According to r2SCAN, a (010)-oriented Cu<sub>5</sub>PtSc<sub>6</sub> surface (#65) (6.8 Å thin film) has an average nearest-neighbor distance ⟨d<sub>NN</sub>⟩ of 2.721 angstrom, a slab thickness between the outermost nuclei of 4.577 angstrom and a shortest nearest-neighbor distance of 2.620 angstrom.

At the HSE06 level, a (100)-oriented Al<sub>2</sub>InP<sub>2</sub>Sb surface (#119) (4.1 Å thin film) shows an average nearest-neighbor distance ⟨d<sub>NN</sub>⟩ of 2.391 angstrom, a slab thickness between the outermost nuclei of 4.759 angstrom and a shortest nearest-neighbor distance of 2.288 angstrom.

According to r2SCAN, the (101) surface of PtTe (P42/mmc) (6.8 Å film) has an average nearest-neighbor distance ⟨d<sub>NN</sub>⟩ of 2.539 angstrom, a slab thickness between the outermost nuclei of 4.929 angstrom and a shortest nearest-neighbor distance of 2.522 angstrom.

At the r2SCAN level, a (100)-oriented GaZn<sub>2</sub>CaSi surface (#119) (6.0 Å thin film) shows an average nearest-neighbor distance ⟨d<sub>NN</sub>⟩ of 2.631 angstrom, a slab thickness between the outermost nuclei of 4.442 angstrom and a shortest nearest-neighbor distance of 2.435 angstrom.